First-principles data

Compound, Case, Theory, Remark, Result
"a-SiOC (9 at.% C, H-free, Si42C10O64 supercell)", "reaction Si-C + CH3OH → Si-OCH3 + H-C of one molecule with one Si-C bond, at a 1.92 Å scissile bond chosen as representative, where the attacked silicon has 2 O and 2 C ligands and the leaving carbon binds 4 Si, its other bonds at 100°, 110° and 113° to this one", transition-state theory on r²SCAN+rVV10, not checked against measurements; the glass is a bond-switching model; no tunnelling or back reaction, "decadic logarithm of the kinetic prefactor in s⁻¹ with the zero-point vibrational term at 25 °C 13.0; base-10 logarithm of the unimolecular rate constant in s⁻¹ for reaction of the pre-reactive complex at 400 °C -16.5; decadic logarithm of the rate in s⁻¹, normalised per bond, with the dissolved molecules in equilibrium with 1 bar of gas at 400 °C -19.7; decadic logarithm of the kinetic prefactor in s⁻¹ with the zero-point vibrational term at 400 °C 11.9; base-10 logarithm of the unimolecular rate constant in s⁻¹ for reaction of the pre-reactive complex at 900 °C -4.8; decadic logarithm of the rate in s⁻¹, normalised per bond, with the dissolved molecules in equilibrium with 1 bar of gas at 900 °C -9.5"
amorphous phase of GeS2, "reaction Ge-S + H2 → Ge-H + H-S of one molecule with one Ge-S bond, breaking one 2.33 Å bond, chosen for its low saddle-point energy, between an attacked Ge with 4 S ligands and a leaving S linking 3 Ge at 76° and 81° to the bond", transition-state theory on r²SCAN+rVV10, not checked against measurements; a learned potential made the glass; a higher saddle may lie on the way; no tunnelling or back reaction, decadic logarithm of the kinetic prefactor in s⁻¹ with the zero-point vibrational term at 900 °C 9.6
regular-density glassy SiO2 (structure created by bond switching), "reaction Si-O + HBr → Si-Br + H-O of one molecule with one Si-O bond, for cleavage of one 1.64 Å bond selected for a low transition-state energy, where the attacked Si has 4 O neighbors and the departing O has 2 Si neighbors, with an Si–O–Si angle of 113°", transition-state theory on r²SCAN+rVV10, "not checked against measurements; the glass is a bond-switching model; the highest of 2 saddles; rough, as the saddle's unstable mode wasn't resolved; no tunnelling or back reaction", decadic logarithm of the kinetic prefactor in s⁻¹ with the zero-point vibrational term at 900 °C 11.7